Computed values

At the r²SCAN level, CoGaTh [P-62m] shows a volume of 19 Å³/atom.